DFT results

According to r2SCAN, OsSbO$_{4}$ (#11) has a total magnetic moment per atom of 0.00 μB per atom.
According to r2SCAN+rVV10, ZrSbAs (P4/mmm) has a total magnetic moment per atom of 0.00 μB per atom.